Calculated properties

Formula; Functional; Remark; Minimum adatom–Rh distance at the TS of the lowest-barrier hop [Å]; Δz from the clean surface's topmost atom, at the saddle point of the hop with the lowest activation energy [Å]; Bader charge at the saddle point of the lowest-barrier hop [e]; Unsigned Hirshfeld spin moment of the adatom in the transition state for the easiest hop [Bohr magnetons]
a single Ni adatom on Rh(111) under 1.5% of biaxial compression; DFT (PBEsol); functionals disagree on its spin; 2.31; 1.84; 0.18; 0.21